We ran r2SCAN+rVV10//rev-vdW-DF2 on the reaction RuO(tmm)* → RuO* + tmm* on Ru(10-15) (tmm: trimethylenemethane) (remark: the same calculation in rev-vdW-DF2 missed its lab check) and found that its activation barrier from the adsorbed reactant is 0.73 eV.

When Pt grown pseudomorphically on Ta(110) is calculated with r2SCAN+rVV10 (remark: this method missed its lab check on wetting), the energy per atom to add monolayer 1 from the unstrained bulk metal (negative if it wets) is -1.32 eV, the energy per atom to add monolayer 2 from the unstrained bulk metal is 0.40 eV, the energy per atom to add monolayer 3 from the unstrained bulk metal is 0.24 eV, the change in surface energy from the first monolayer, against the bulk metal is -2.75 J/m², the binding energy per atom of the first monolayer against free atoms (positive if bound) is 7.43 eV and the energy per atom to bury the first monolayer under the substrate's top layer is 0.66 eV.

When CH3N(C)CH2CHNC(ads) → CH3N(C)CH2CH(ads) + CN(ads) on mixed-terminated (Al/Co) CoAl(110) is calculated with RPBE//rev-vdW-DF2, the activation barrier from the adsorbed reactant is 1.03 eV.

When the O atom (of those within 4 Å) whose 1s level changes most at an O vacancy holding one H (charge -1; with two electrons trapped on metals) in amorphous multicomponent oxide with In, Ga and Zn cations in a mole ratio of 1:3:6 is calculated with r2SCAN ΔSCF (remark: not checked against measurements; a learned potential made the glass; some sites may ionize in a larger cell; some sites aren't minima in HSE06; some sites include a lasting rearrangement of the glass; most sites are probably less stable than at charge +1), the scatter (1σ) of the core-level O 1s binding-energy shift (over 12 sites) is 0.42 eV.

We ran r2SCAN on slip by 1/3[1-100] on the (0001) plane in InN in P6_3mc (glide set, 2% biaxial tensile strain in the slip plane) and found that its slip vector length is 2.089 Å.

When an In atom (bonded to 4 O; to 5 O without the defect; 2.19 Å from the defect) at an O vacancy (charge 0; the missing O was bonded to 1 In, 1 Ga and 2 Zn; nearest metals Ga at 1.6 Å, Zn at 1.8 Å, In at 2.2 Å, Zn at 2.6 Å and Ga at 3.5 Å) in low-density amorphous structure of InGaZnO4 at 5.53 grams per cubic centimetre is calculated with LAK on r2SCAN geometries (remark: such values missed their lab check, which had only other elements; a learned potential made the glass), the quadrupole coupling C_Q of ¹¹⁵In is -170 MHz.

We ran HSE06 on r2SCAN geometries on slip by 1/2[110] on the (001) plane in GaP in F-43m (d = 1.36 Å between the atomic planes on either side of the cut) (remark: not checked against measurements) and found that its unstable stacking fault energy (relaxed only along the normal) is 2847 mJ/m².

We ran HSE06-D3(BJ)//r2SCAN+rVV10 on the reaction AlCH3(g) + NH2* → NH(AlH(CH3))* (insertion in a surface bond) at a surface Ga atom on otherwise H-covered GaN(0001) (H on three top atoms in four, a neighbouring Ga bears H, 1.05 nm² cell) (remark: not checked against measurements; the surface rearranged as it relaxed) and found that its adsorption energy before reaction (negative if bound) is -3.91 eV and its reaction energy (from the separated reactants to the product) is -3.46 eV.